## gas-phase dissociative ionization e⁻ + IrCp(CO)(PMe3) → IrCp(CO)⁺ + PMe3 + 2 e⁻
r²SCAN-D4//ωB97X-D3(BJ) results
remark: not checked against measurements
thermochemical threshold at 0 K: 10.19 eV

## dissociative electron attachment to gas-phase AsH<sub>2</sub>(NCO) forming NCO⁻ and AsH<sub>2</sub>
CCSD(T)//ωB97X-D3(BJ) results
remark: not checked against measurements
thermochemical threshold at 0 K: -0.41 eV

## dissociative electron attachment to gas-phase AlH(AsH<sub>3</sub>) yielding Al(AsH<sub>3</sub>)⁻ + H
r²SCAN-D4//ωB97X-D3(BJ) results
remark: not checked against measurements; the neutral has a lower form
thermochemical threshold at 0 K: 2.09 eV

## gas-phase dissociative ionization e⁻ + P(vinyl) → P⁺ + C2H3 + 2 e⁻
B2GP-PLYP-D3(BJ)//ωB97X-D3(BJ) results
remark: not checked against measurements
thermochemical threshold at 0 K: 13.90 eV

## gas-phase ion-pair dissociation e⁻ + NbOCl<sub>2</sub> → NbCl<sub>2</sub>⁺ + O⁻ + e⁻
PBE0-D3(BJ)//ωB97X-D3(BJ) results
remark: not checked against measurements
thermochemical threshold at 0 K: 13.79 eV

## gas-phase dissociative ionization e⁻ + GaH2(OiPr) → GaH2⁺ + OiPr + 2 e⁻
B2GP-PLYP-D3(BJ)//ωB97X-D3(BJ) results
remark: not checked against measurements
thermochemical threshold at 0 K: 11.13 eV

## the gas-phase dissociative ionization e⁻ + tBuCOOH → (CH3)3CCO + OH⁺ + 2 e⁻, parent molecule: pivalic acid
CCSD(T)//ωB97X-D3(BJ) results
thermochemical threshold at 0 K: 17.51 eV

## gas-phase dissociative ionization e⁻ + InH(NMe2)2 → InH(NMe2)⁺ + NMe2 + 2 e⁻
r²SCAN-D4//ωB97X-D3(BJ) results
remark: not checked against measurements
thermochemical threshold at 0 K: 8.75 eV

## the gas-phase dissociative ionization e⁻ + Mo(O)EtCl → MoOCl + C2H5⁺ + 2 e⁻
CCSD(T)//ωB97X-D3(BJ) results
remark: not checked against measurements; some of this molecule's thresholds have a large triples correction; a ground state's spin is unsure
thermochemical threshold at 0 K: 10.79 eV

## gas-phase dissociative electron attachment e⁻ + Ni(dmamp) → Ni⁻ + dmamp, dmamp: 1-dimethylamino-2-methyl-2-propoxo
B2GP-PLYP-D3(BJ)//ωB97X-D3(BJ) results
remark: not checked against measurements; the double hybrid and the other functionals disagree; spin-contaminated; an electronic state is unsure
thermochemical threshold at 0 K: 1.79 eV

## gas-phase ion-pair formation e⁻ + Mg(NMe2) → Mg⁺ + NMe2⁻ + e⁻
CCSD(T)//ωB97X-D3(BJ) results
remark: not checked against measurements
thermochemical threshold at 0 K: 8.42 eV

## the gas-phase dissociative ionization e⁻ + WClBr → WCl⁺ + Br + 2 e⁻
CCSD(T)//ωB97X-D3(BJ) results
remark: not checked against measurements; a ground state's spin is unsure
thermochemical threshold at 0 K: 11.77 eV